Computed values

Within r²SCAN, the (001) rock-salt PbTe surface [Fm3̄m, #225] (d_slab = 16.1 Å) is found to have a calculated direct band gap of 1.064 eV. When bulk PbTe (rocksalt, Fm-3m) is measured, the smallest direct gap is 0.32 eV (300 K).
ZrO₂ [P4₂/nmc, #137] was studied in HSE06@PBE, where its calculated electronic band gap equals 6.11 eV. Experiment gives it a band gap of 5.8 eV (tetragonal).
InGaPAs [R3m] was studied in PBE, where its heat of formation equals -0.29 eV per atom.
A two-dimensional structure of CuI [P3m1, #156] (3 ML) was studied in HSE06, where its electron affinity equals 2.49 eV. Experimentally, CuI (F-43m) has an electron affinity of 3 eV.
Within PBE, the (100) surface of GaNbO4 [I-4m2] (7.6 Å film) is found to have a calculated electronic band gap of 3.01 eV.
The (100) surface of La2Ni2Ga3Al [Cmmm] (10.6 Å film) was studied in PW91, where its electronic density of states near the Fermi level (within about 0.2 eV) equals 0.955 states/eV per atom.
Within PET-MAD-S 1.6 (machine-learned potential), GaAlS3 [Cc] is found to have a mean atomic volume of 21.9 Å3/atom.
Br incorporated on the Se sublattice (Br_Se) in ordered W₀.₇₅Mo₀.₂₅S₁.₇₅Se₀.₂₅ [P3m1, #156] (1/4 substitution) was studied in LDA, where its calculated largest energy gap near the Fermi level equals 0.339 eV and its calculated energy gap between occupied and unoccupied states equals 0.000 eV.
A two-dimensional structure of ordered GeAs₀.₅P₀.₅ was studied in HSE06 (remark: doubtful: it includes the strain energy of another functional's geometry), where its enthalpy of mixing from the two-dimensional end members GeP and GeAs of the same structure type equals 3.82 meV per atom.
A two-dimensional structure of GeSSe [P3m1, #156] (2 ML) was studied in PBE+D3(BJ), where its energy of cleavage equals 0.38 J/m^2.
the (010) TaNbO₅ surface [P2₁/m, #11] (d_slab = 5.7 Å) was studied in PBEsol, where its VBM depth below vacuum equals 6.17 eV.
A two-dimensional structure of ordered BiSbSe₀.₅S₀.₅Te₂ [Cm, #8] (1 layer thick) was studied in MACE-MPA-0+D3(BJ) (machine-learned potential), where its heat of formation equals -0.16 eV per atom.
Within PBEsol, the (010) surface of MnFeB2 [Pmc21] (8.1 Å film) is found to have an electronic density of states near the Fermi level (within about 0.2 eV) of 0.638 states/eV per atom, a spin polarization around the Fermi energy of -11.08 % and a maximum site-projected spin moment of 1.986 μB.
Within PBE, LaCu2 [P6/mmm] is found to have an electronic density of states near the Fermi level (within about 0.2 eV) of 0.611 states/eV per atom and a mean magnitude of the group velocity on the Fermi surface of 5.404 10⁵ m/s.
Si6BiGe5 [P1] (middle pair) was studied in PBE (remark: doubtful: it includes the strain energy of another functional's geometry), where its pair binding energy (negative = bound) equals -0.184 eV.
the (100) TaWSi₄ surface [Cmmm, #65] (d_slab = 4.6 Å) was studied in PBEsol, where its surface energy per unit area equals 2.36 J/m^2.
A neutral S antisite on the Se site (S_Se) in CuGaSSe [I2₁2₁2₁, #24] (32-atom supercell, referenced to the pure elements) was studied in PBE, where its defect formation energy equals -0.19 eV.
The (110) surface of Cs2AgGaF6 [Fm-3m] (12.7 Å film) was studied in PBE, where its electron affinity equals 3.73 eV.
A sheet of HAlO2 [Cmc21] (1 layer) was studied in PBE+D3(BJ), where its VBM depth below vacuum equals 5.68 eV.
Within PBE, a neutral Ag self-interstitial (Agᵢ) in Li₃Ag₃Cl₅Br [P3m1, #156] (36-atom supercell, referenced to the pure elements) (remark: doubtful: it includes the strain energy of another functional's geometry) is found to have a defect formation energy of 2.29 eV.
Within GFN1-xTB (tight binding), a neutral Pt vacancy in a sheet of PtSe2 (36-atom cell) is found to have a calculated largest energy gap near the Fermi level of 0.569 eV and a calculated energy gap between occupied and unoccupied states of 0.569 eV.
Within PBE, a neutral O monovacancy (V_O) (site 1 of 4) in ordered Ge₀.₅Si₀.₅O₂ [Pc, #7] (24-atom supercell, referenced to the pure elements) is found to have a defect formation energy of 2.87 eV.
Within r2SCAN+D4+SOC, Cu incorporated on the Hg sublattice (Cu_Hg) in zinc-blende HgTe (1/16 substitution) (remark: doubtful: it includes the strain energy of another functional's geometry) is found to have a ΔE_sub of 0.36 eV.
Within PET-OMat-S (machine-learned potential), a neutral Pt vacancy (site 1 of 2) in Fe12Pt3Pd [I4/mmm] (32-atom cell, from the pure elements) is found to have a defect formation energy of 2.61 eV.
ordered W₀.₅Mo₀.₅ [Cmmm, #65] was studied in PBE, where its mean atomic volume equals 15.9 Å3/atom.
A (0001) film of Al2O3 (about 9 Å thick, with Ga for the outermost Al) was studied in PBEsol, where its mean nearest-neighbour distance equals 1.822 Å, its out-of-plane distance between the outermost atoms equals 6.864 Å and its d_NN between a substituted site and the rest of the film equals 1.763 Å.
A sheet of CrBr3 [R-3] (2 layers) was studied in r2SCAN+rVV10, where its electron affinity equals 4.87 eV.
Within PBE, a two-dimensional structure of ordered InSe₀.₅S₀.₅ [P3m1, #156] (2 ML) is found to have a VBM depth below vacuum of 5.75 eV.
the (010) CaC₂-II surface [C2/c, #15] (d_slab = 4.1 Å) was studied in PET-MAD-S 1.6+D3(BJ) (machine-learned potential), where its surface energy per unit area equals 0.97 J/m^2.
the (001) PtAs₂ surface [C2/m, #12] (d_slab = 5.5 Å) was studied in PBEsol, where its mean nearest-neighbour distance equals 2.476 Å, its separation of the film's two opposite outermost atomic planes equals 3.361 Å and its smallest interatomic separation equals 2.471 Å.
A two-dimensional structure of TaSnSe₄ [P2/m, #10] (4 ML) was studied in PBE+D3(BJ), where its work function Φ equals 5.29 eV.
P incorporated on the S sublattice (P_S) (site 3 of 4) in ordered Zr₀.₅Ti₀.₅SeS [P3m1, #156] (1/12 substitution) was studied in PBE+D3(BJ), where its lattice parameter a equals 3.556 Å, its c-axis lattice parameter equals 22.85 Å, its avg. dopant–NN distance (3 neighbors) equals 2.575 Å and its relative variation of the volume per atom equals -1.269 %.